DFT results

HSE06@PBE gives Na₂Te [Fm3̄m] (under 3 GPa pressure) a calculated direct gap E_g,dir of 3.213 eV.
DFT-PBEsol predicts that Br₂ClCs₃ [P3̄m1] has a static dielectric constant ε_0 of 8.6.